Simulation summary

[PBEsol+DMFT] pyrolusite (MnO2), neutral Mn vacancy defect (v_Mn), 24 atoms/cell: maximum long-time d-shell magnetic moment in the paramagnetic phase = 2.794 μB, largest unscreened (instantaneous) d-shell local moment = 3.042 μB
[r²SCAN+D3(BJ)] Cs4KCuO2Se (P4/mmm), neutral Cu-on-Se antisite, 36-atom cell (remark: doubtful): net magnetic moment of the simulation cell (spin only) = 0.499 μB, maximum atom-resolved spin moment = 0.058 μB